Compound; Space group; Case; Functional; Remark; Result
Ge4La3Pd2; C2/m, no. 12; -0.5% uniaxial strain along [010]; r2SCAN; -; "distance from La to its farthest first-shell neighbor 3.375 Å; average transverse strain 0.201 %"
LaPt4CuGa2; C2/m; +0.75% biaxial strain in the (001) plane; r2SCAN; -; "distance from La to its farthest first-shell neighbor 3.129 Å; εzz (z normal to the (001) plane) -0.770 %"
La4Pd3Rh; P-1, no. 2; -2% biaxial strain in the (001) plane; r2SCAN; -; "distance from La to its farthest first-shell neighbor 3.405 Å; εzz (z normal to the (001) plane) 2.593 %"
La4PdPt3Si4; C2, no. 5; +2% biaxial strain in the (001) plane; r2SCAN; -; "distance from La to its farthest first-shell neighbor 3.349 Å; εzz (z normal to the (001) plane) -2.057 %"
IrLaPd; Imma, no. 74; +4.5% biaxial strain in the (001) plane; r2SCAN; -; "distance from La to its farthest first-shell neighbor 3.459 Å; εzz (z normal to the (001) plane) -5.938 %"
BaSrLaTaO6; Cm; -3% uniaxial strain along [001]; HSE06; -; "distance from La to its farthest first-shell neighbor 2.421 Å; average transverse strain 1.113 %"
CoLaO3; Imma, no. 74; -; PBEsol; -; distance from La to its farthest first-shell neighbor 2.492 Å
Au4La2Pd3; Fmmm, no. 69; -1% biaxial strain in the (100) plane; r2SCAN; -; "distance from La to its farthest first-shell neighbor 3.617 Å; εzz (z normal to the (100) plane) 0.865 %"
CuLaO3; R-3c, no. 167; +2% uniaxial strain along [11-20], other dimensions held; r2SCAN; doubtful: two programs disagree under PBEsol; distance from La to its farthest first-shell neighbor 2.784 Å
La7YO12; Pm; +0.8% biaxial strain in the (001) plane; HSE06; -; "distance from La to its farthest first-shell neighbor 2.812 Å; εzz (z normal to the (001) plane) -0.601 %"